Calculated properties

Formula, Symmetry, Theory, Absorption of a small sphere in water (400 to 700 nm) [μm²/μm³], Absorption of a small sphere in water (700 to 1350 nm) [μm²/μm³]
BaCu3Zn, P21/m, r2SCAN, 24, 4.0
CaW2Al4, I4/mmm, r2SCAN, 15, 6.5
Rh3PdGe4, Pm, r2SCAN, 11, 4.0
YCo3Al2, P6/mmm, r2SCAN, 21, 6.1
VCo2Zn, P4/mmm, r2SCAN, 8.4, 3.7
Y4AgS2, Cmcm, r2SCAN, 26, 8.8
La5Rh2Pd2, Cmce, r2SCAN, 16, 4.8
Cs2LiTlBi2, Ibam, r²SCAN+rVV10, 14, 4.3